Formula  System  Functional  Remark  Result
indium zinc oxide (amorphous, 1 In per 1 Zn)  In atom (bonded to 5 O and 1 H; to 6 O without the defect; 2.25 Å from the defect) at an O vacancy with one H 3.4 Å away (charge -1; as H on metal; the missing O was bonded to 3 In and 1 Zn; the metals nearest to the vacant site are Zn at 1.6 Å, In at 1.9 Å, In at 1.9 Å, In at 2.8 Å and In at 3.4 Å)  HSE06 on r²SCAN geometries  such values missed their lab check, which had only other elements; a learned potential made the glass; it may ionize in a larger cell; metals trap two of the electrons, and in HSE06 such forms are almost never as stable as charge +1  ¹¹⁵In quadrupolar coupling constant C_Q -178 MHz
a-InGaZnO (In:Ga:Zn = 4:1:1)  In atom (bonded to 5 O; 2.48 Å from the defect) at interstitial H (charge -1; as a hydroxyl; nearest metals In at 2.5 Å, In at 2.5 Å, Zn at 2.5 Å, In at 2.8 Å and In at 3.0 Å)  HSE06 on r²SCAN geometries  such values missed their lab check, which had only other elements; a learned potential made the glass; metals trap two of the electrons, and in HSE06 such forms are almost never as stable as charge +1; includes a lasting rearrangement of the glass; the sign means little, as η is near 1  ¹¹⁵In quadrupolar coupling constant C_Q 220 MHz
amorphous In-Zn oxide (In:Zn = 2:1)  In atom (bonded to 5 O at 2.09 to 2.32 Å), defect-free, quenched sample 3  HSE06 on r²SCAN geometries  such values missed their lab check, which had only other elements; a learned potential made the glass  ¹¹⁵In quadrupolar coupling constant C_Q 456 MHz
a-InGaZnO (In:Ga:Zn = 10:1:1)  In atom (with a share of the trapped electrons; neighbours O at 2.14, 2.20, 2.22 and 2.35 Å; nearest metal In at 2.92 Å; 1.78 Å from the defect) at an O vacancy with one H 2.1 Å away (charge -1; as H on metal; the missing O was bonded to 3 In and 1 Zn; the metals nearest to the vacant site are In at 1.6 Å, In at 1.8 Å, Zn at 2.4 Å, In at 2.8 Å and In at 3.5 Å)  LAK on r²SCAN geometries  such values missed their lab check, which had only other elements; a learned potential made the glass; it may ionize in a larger cell; metals trap two of the electrons, and in HSE06 such forms are almost never as stable as charge +1  ¹¹⁵In quadrupolar coupling constant C_Q -231 MHz; asymmetry η_Q of the quadrupole coupling tensor 0.37
amorphous In-Zn oxide (In:Zn = 1:2)  In atom (bonded to 5 O; 3.59 Å from the defect) at an O vacancy holding two H (charge 0; as two H on metals; the missing O was bonded to 1 In and 3 Zn; nearest metals Zn at 1.9 Å, Zn at 2.0 Å, In at 2.1 Å, Zn at 2.7 Å and Zn at 2.9 Å)  DFT-r2SCAN  such values missed their lab check, which had only other elements; a learned potential made the glass  ¹¹⁵In quadrupolar coupling constant C_Q 194 MHz; asymmetry η_Q of the quadrupole coupling tensor 0.22
a-InGaZnO (In:Ga:Zn = 1:1:4)  In atom (bonded to 4 O at 2.03 to 2.10 Å), defect-free, quenched sample 5  DFT-r2SCAN  such values missed their lab check, which had only other elements; a learned potential made the glass  ¹¹⁵In quadrupolar coupling constant C_Q -183 MHz; asymmetry η_Q of the quadrupole coupling tensor 0.51
amorphous In-Ga oxide (In:Ga = 2:1)  In atom (bonded to 6 O; 2.40 Å from the defect) at interstitial H (charge +1; as a hydroxyl; nearest metals In at 2.4 Å, In at 2.4 Å, In at 2.7 Å, Ga at 2.7 Å and Ga at 2.9 Å)  DFT-r2SCAN  such values missed their lab check, which had only other elements; a learned potential made the glass  ¹¹⁵In quadrupolar coupling constant C_Q 208 MHz; asymmetry η_Q of the quadrupole coupling tensor 0.19
amorphous In-Ga-Zn oxide (In:Ga:Zn = 1:1:2)  In atom (with a share of the trapped electrons; neighbours O at 2.22, 2.26 and 2.29 Å; H at 2.09 Å; nearest metal Zn at 2.74 Å; 2.09 Å from the defect) at an O vacancy holding one H (charge -1; as H on metal; the missing O was bonded to 1 In, 1 Ga and 1 Zn; nearest metals Ga at 1.7 Å, In at 2.2 Å, Zn at 2.4 Å, Zn at 3.1 Å and Zn at 3.2 Å)  HSE06 on r²SCAN geometries  such values missed their lab check, which had only other elements; a learned potential made the glass; it may ionize in a larger cell; metals trap two of the electrons, and in HSE06 such forms are almost never as stable as charge +1; the sign means little, as η is near 1  ¹¹⁵In quadrupolar coupling constant C_Q -226 MHz; asymmetry η_Q of the quadrupole coupling tensor 0.91
a-InGaZnO (In:Ga:Zn = 2:1:3)  In atom (bonded to 5 O at 2.03 to 2.57 Å), defect-free, quenched sample 6  DFT-r2SCAN  such values missed their lab check, which had only other elements; a learned potential made the glass  ¹¹⁵In quadrupolar coupling constant C_Q -277 MHz; asymmetry η_Q of the quadrupole coupling tensor 0.42
a-InGaZnO (In:Ga:Zn = 1:3:6)  In atom (bonded to 5 O and 1 H; to 6 O without the defect; 2.10 Å from the defect) at an O vacancy holding two H (charge 0; as two H on metals; the missing O was bonded to 3 In and 1 Zn; nearest metals Zn at 2.3 Å, In at 2.3 Å, In at 2.4 Å, In at 2.5 Å and In at 3.0 Å)  LAK on r²SCAN geometries  such values missed their lab check, which had only other elements; a learned potential made the glass  ¹¹⁵In quadrupolar coupling constant C_Q -136 MHz
amorphous In-Ga-Zn oxide (In:Ga:Zn = 3:2:1)  In atom (with a share of the trapped electrons; neighbours O at 2.10, 2.20, 2.27, 2.40 and 2.53 Å; nearest metal In at 3.00 Å; 1.9 Å from the defect) at an O vacancy (charge 0; the missing O was bonded to 3 In and 1 Ga; nearest metals In at 1.9 Å, In at 2.1 Å, In at 2.4 Å, Ga at 2.4 Å and Ga at 3.7 Å)  LAK on r²SCAN geometries  such values missed their lab check, which had only other elements; a learned potential made the glass; it may ionize in a larger cell; the sign means little, as η is near 1  ¹¹⁵In quadrupolar coupling constant C_Q 332 MHz; asymmetry η_Q of the quadrupole coupling tensor 0.93
amorphous In-Ga oxide (In:Ga = 3:1)  In atom (bonded to 5 O; 3.79 Å from the defect) at an O vacancy (charge 0; the missing O was bonded to 3 In; nearest metals In at 1.6 Å, In at 1.8 Å, In at 2.3 Å, Ga at 3.6 Å and In at 3.8 Å)  HSE06 on r²SCAN geometries  such values missed their lab check, which had only other elements; a learned potential made the glass  ¹¹⁵In quadrupolar coupling constant C_Q -318 MHz